{"compound": "surface reaction HI(ads) → H(ads) + I(ads) on tetragonal WSi2(112) (Si-terminated, Cl precoverage 4.8 nm⁻²)", "system": "1.24 nm² of surface per periodic cell", "method": "harmonic transition-state theory on r²SCAN+rVV10//rev-vdW-DF2", "remark": "the same calculation in rev-vdW-DF2 missed its lab check on clean surfaces' barriers; the surface itself rearranges; the layer rearranges into a higher form than its reference, and a lower one may exist", "log10 of the backward rate constant in s⁻¹ (300 °C, per site at unit coverages)": 0.7}
{"compound": "elementary step Si3H8* → SiH3SiH2SiH2* + H* on RuSi(110) (CsCl structure, Ru/Si termination) precovered with 14.4 Si nm⁻²", "system": "0.97 nm² of surface per periodic cell", "method": "harmonic transition-state theory on RPBE//rev-vdW-DF2", "remark": "the surface itself rearranges", "log10 of the backward rate constant in s⁻¹ (300 °C, per site at unit coverages)": 2.8}
{"compound": "reaction Zr(CH3)* + H* → Zr* + CH4* on Al-terminated D023-ZrAl3(110)", "method": "harmonic transition-state theory on r²SCAN+rVV10//rev-vdW-DF2", "remark": "the same calculation in rev-vdW-DF2 missed its lab check on barriers; the saddle is only one stage's, and another may be higher; DFT didn't follow the whole path", "log10 of the backward rate constant in s⁻¹ (300 °C, per site at unit coverages)": 10.0}
{"compound": "bond cleavage in N2O* yielding N2* and O* on the (111) facet of Ir after preadsorption of 1.9 C5H4Et per nm²", "system": "1.61 nm² of surface per periodic cell", "method": "harmonic transition-state theory on RPBE//rev-vdW-DF2", "remark": "no saddle was found on the path", "log10 of the backward rate constant in s⁻¹ (300 °C, per site at unit coverages)": -3.8, "log10 of the reaction probability per collision from the gas (300 °C, if the layer doesn't block it)": -6.4}
{"compound": "the reaction HCOOH* → CHOH* + O* on Mo(321) precovered with 9.0 CO per nm²", "system": "1.11 nm² cell", "method": "harmonic transition-state theory on optB88-vdW//rev-vdW-DF2", "remark": "the same calculation in rev-vdW-DF2 missed its lab check on clean surfaces' barriers; the layer rearranges into a higher form than its reference, and a lower one may exist; the layer has a lower arrangement that the search missed; the barrier may be too high, as the path starts above the reactants' lowest state; the search may have missed a lower arrangement of the layer", "log10 of the backward rate constant in s⁻¹ (300 °C, per site at unit coverages)": 3.9}